DFT results

α-PbO2-type TiO2 with 3 V for Ti and 1 Li for Ti in 16 formula units, lowest arrangement found, stress-free / LDA (remark: the same calculation in r2SCAN+rVV10 missed its lab check; these methods wrongly put other TiO2 phases below rutile; the α-PbO2-type cell's phonons weren't tested) / E_rel (rutile reference) -23.2 meV per formula unit
(Y, P) co-doped TiO2 in the α-PbO2 structure (1 Y and 1 P on Ti sites per 16 f.u.), fully optimized lattice, most stable atomic arrangement found / LDA (remark: the same calculation in r2SCAN+rVV10 missed its lab check; the rutile cell can't hold a distortion that may lower it; the α-PbO2-type cell is partly reconstructed; these methods wrongly put other TiO2 phases below rutile; the α-PbO2-type cell's phonons weren't tested) / E_rel (rutile reference) -57.7 meV per formula unit
anatase TiO2 with 2 Zn for Ti and 4 Sb for Ti in 12 formula units, lowest arrangement found, stress-free / HSE06 on r2SCAN+rVV10 geometries (remark: the same calculation in r2SCAN+rVV10 missed its lab check; these methods wrongly put other TiO2 phases below rutile) / E_rel (rutile reference) 32.5 meV per formula unit
Ce-substituted anatase TiO2 (1 Ce on Ti sites per 16 formula units), stress σ = 0 / LDA (remark: the same calculation in r2SCAN+rVV10 missed its lab check; the rutile cell can't hold a distortion that may lower it; these methods wrongly put other TiO2 phases below rutile) / E_rel (rutile reference) -21.1 meV per formula unit
TiO2 (anatase, 16 f.u.) with Ti partially replaced by 1 Sc and 1 Sb, fully optimized lattice, most stable atomic arrangement found / HSE06 on r2SCAN+rVV10 geometries (remark: the same calculation in r2SCAN+rVV10 missed its lab check; these methods wrongly put other TiO2 phases below rutile) / E_rel (rutile reference) -69.6 meV per formula unit
anatase TiO2 with 2 Nd for Ti and 1 O vacancy in 16 formula units, lowest arrangement found, stress-free / HSE06 on r2SCAN+rVV10 geometries (remark: the same calculation in r2SCAN+rVV10 missed its lab check; the rutile cell is partly reconstructed; the rutile cell can't hold a distortion that may lower it; the anatase cell is partly reconstructed; the frozen 4f shell biases this method; these methods wrongly put other TiO2 phases below rutile) / E_rel (rutile reference) -77.0 meV per formula unit
anatase-type TiO2 containing 1 interstitial H and 1 Ti-site Nd for every 16 formula units, fully optimized lattice, most stable atomic arrangement found / PBEsol (remark: the same calculation in r2SCAN+rVV10 missed its lab check; the rutile cell is partly reconstructed; the rutile cell can't hold a distortion that may lower it; these methods wrongly put other TiO2 phases below rutile) / E_rel (rutile reference) -52.3 meV per formula unit
TiO2 (anatase, 16 f.u.) with Ti partially replaced by 2 Ga and 1 W, fully optimized lattice, most stable atomic arrangement found / r2SCAN+rVV10 (remark: this method missed its lab check; these methods wrongly put other TiO2 phases below rutile) / E_rel (rutile reference) 37.9 meV per formula unit